Compound & Space group & Method & Remark & Energy of formation [eV/atom] & observed \\
\hline
Zn$_{7}$Sb & P$\bar{6}$m2 & HSE & - & 0.13 & - \\
MgLaNO & P4/mmm & r²SCAN & - & -1.96 & - \\
Ti3Co & Immm & GGA-PBEsol & - & -0.21 & - \\
CuScTe2 & I-42d & SCAN+rVV10 & doubtful: it includes the strain energy of another functional's geometry & -0.66 & - \\
Ta$_{3}$Ti$_{5}$ & P4/mmm & r2SCAN+D3(BJ)+SOC & - & 0.11 & - \\
LiHTe & P2$_{1}$/m & GGA-PBEsol & - & -0.34 & - \\
LaYAgMg & P4mm & r²SCAN & - & -0.20 & - \\
Ag$_{2}$Zn$_{2}$In$_{2}$TeSe$_{5}$ & P1 & HSE & - & -0.61 & - \\
TaTiCrRu & P4mm & GGA-PBEsol & - & -0.34 & - \\
Al$_{5}$N$_{4}$As & Imm2 & HSE & - & -1.09 & - \\
YSc2InN & P4/mmm & PET-OMAD-S (machine-learned potential) & - & -1.18 & - \\
LaRu2Ga2C & P4/mmm & r²SCAN & - & -0.50 & - \\
CsLiTe & P4/nmm & r²SCAN & - & -1.27 & - \\
Ag$_{2}$CdSnSe$_{4}$ & Pm & PET-OMAD-S (machine-learned potential) & - & -0.25 & Ag2CdSnSe4 (orthorhombic, Cmc21): formation enthalpy -300.8 kJ/mol (298 K, EMF) \\
Cs$_{2}$KOCl & P4/mmm & GGA-PBEsol & - & -1.38 & - \\
AlYZn$_{4}$ & P6/mmm & MS2 & - & -0.30 & - \\